compound, case, theory, remark, result
Br_Ir defect 2.3 Å beneath the Al/Ir-terminated (110) surface of IrAl, -, BEEF-vdW on rescaled rev-vdW-DF2 geometries, the same calculation in rev-vdW-DF2 missed its lab check on pure metals, "formation energy of substitutional Br on the Ir site relative to HBr(g) − 1/2 H2(g) and Ir(s) 5.03 eV; solute segregation energy (zero at the corresponding site 4.4 Å deep, negative where this site is more stable) -1.23 eV"
Au at an Ni site in a-Ni50Zr50, averaged over the different sites, DFT-r2SCAN, not checked against measurements; a learned potential made the glass; only 2 sites gave a value, E_sub with μ_Au and μ_Ni set to the bulk elements -0.12 eV
substitutional I on one Al site 4.7 Å below the Al-terminated θ-CuAl2(001) surface, -, r²SCAN+rVV10 on rescaled rev-vdW-DF2 geometries, "the same calculation in rev-vdW-DF2 missed its lab check on pure metals; run without spin, though it may be magnetic", formation energy of substitutional I on the Al site relative to HI(g) − 1/2 H2(g) and Al(s) 2.84 eV
substitutional Ag atom in the top layer of Mo(110), -, RPBE on rescaled rev-vdW-DF2 geometries, the same calculation in rev-vdW-DF2 missed its lab check on pure metals, "Ag-for-Mo substitution energy vs. solid silver and molybdenum 0.22 eV; solute segregation energy (zero at the corresponding site 4.4 Å deep, negative where this site is more stable) -1.72 eV"
stepped Rh(211) with one Rh atom at a depth of 4.5 Å replaced by W, -, RPBE on rescaled rev-vdW-DF2 geometries, the same calculation in rev-vdW-DF2 missed its lab check on pure metals, W-for-Rh substitution energy vs. solid tungsten and rhodium -0.88 eV
Si-terminated C54 TiSi2(111) slab with F substituted at one Si site 3.1 Å below the surface, "crystal axes a, b, c in order of increasing length", RPBE on rescaled rev-vdW-DF2 geometries, the same calculation in rev-vdW-DF2 missed its lab check on pure metals; the clean surface is partly reconstructed, "formation energy of substitutional F on the Si site relative to HF(g) − 1/2 H2(g) and Si(s) 1.85 eV; solute segregation energy (zero at the corresponding site 4.4 Å deep, negative where this site is more stable) -0.41 eV"
Al_Pt defect 1.0 Å beneath the Si-terminated (011) surface of PtSi, "lattice constants ordered b < a < c, aluminum displaced from the site upon relaxation", rev-vdW-DF2, this method missed its lab check on pure metals, "Al-for-Pt substitution energy vs. solid aluminum and platinum 1.17 eV; solute segregation energy (zero at the corresponding site 4.0 Å deep, negative where this site is more stable) -0.61 eV"
single Ti_Si defect 0.5 Å beneath the Si-terminated t-WSi2(112) surface, off-site relaxation of Ti, rev-vdW-DF2, this method missed its lab check on pure metals, "Ti-for-Si substitution energy vs. solid titanium and silicon 0.06 eV; solute segregation energy (zero at the corresponding site 4.4 Å deep, negative where this site is more stable) -0.49 eV"
W_Al defect 2.1 Å beneath the Al/Co-terminated (110) surface of CoAl, -, RPBE on rescaled rev-vdW-DF2 geometries, the same calculation in rev-vdW-DF2 missed its lab check on pure metals, "W-for-Al substitution energy vs. solid tungsten and aluminum 0.94 eV; solute segregation energy (zero at the corresponding site 4.1 Å deep, negative where this site is more stable) -0.54 eV"
stepped Ir(211) with one Ir atom at a depth of 4.6 Å replaced by O, off-site relaxation of O, r²SCAN+rVV10 on rescaled rev-vdW-DF2 geometries, the same calculation in rev-vdW-DF2 missed its lab check on pure metals, E_f(O_Ir) referenced to H2O(g) − H2(g) and solid Ir 4.19 eV
As substituting for one W atom at a depth of 4.4 Å in W(110), -, r²SCAN+rVV10 on rescaled rev-vdW-DF2 geometries, the same calculation in rev-vdW-DF2 missed its lab check on pure metals, formation energy of substitutional As at the W site relative to AsH3(g) − 3/2 H2(g) and W(s) 1.18 eV
N in place of one Si atom 2.7 Å below the Si-terminated hexagonal MoSi2(10-11) surface, off-site relaxation of N, r²SCAN+rVV10 on rescaled rev-vdW-DF2 geometries, the same calculation in rev-vdW-DF2 missed its lab check on pure metals, "formation energy of substitutional N at the Si site relative to NH3(g) − 3/2 H2(g) and Si(s) 2.72 eV; solute segregation energy (zero at the corresponding site 4.5 Å deep, negative where this site is more stable) -1.22 eV"
Ir on Nb's site in amorphous NbN, mean over sites, RPBE on r²SCAN geometries, not checked against measurements; a learned potential made the glass, E_sub with μ_Ir and μ_Nb set to the bulk elements 2.46 eV
Br_Ni defect 3.3 Å beneath the Ni/Si-terminated (010) surface of NiSi, lattice parameters b < a < c, rev-vdW-DF2, "this method missed its lab check on pure metals; metastable, as a structure with a displaced host atom lies lower", "formation energy of substitutional Br on the Ni site, with μ_Br from gas-phase HBr − ½ H2 and μ_Ni from ferromagnetic bulk Ni 5.12 eV"
substitutional S on one Al site 5.8 Å below the Al-terminated RuAl(100) surface, -, BEEF-vdW on rescaled rev-vdW-DF2 geometries, the same calculation in rev-vdW-DF2 missed its lab check on pure metals, E_f(S_Al) referenced to H2S(g) − H2(g) and solid Al 1.70 eV
Zn in place of one Si atom in the top plane of the Ru/Si-terminated CsCl-type RuSi(110) surface, -, RPBE on rescaled rev-vdW-DF2 geometries, the same calculation in rev-vdW-DF2 missed its lab check on pure metals, "Zn-for-Si substitution energy vs. solid zinc and silicon 0.47 eV; solute segregation energy (zero at the corresponding site 4.2 Å deep, negative where this site is more stable) -0.33 eV"